First-principles data

- rhombohedral Cu2 Ni1 Sn1 in #160, at 5 GPa: DFT-LDA density of states within about 0.2 eV of the Fermi level 0.408 states/eV per atom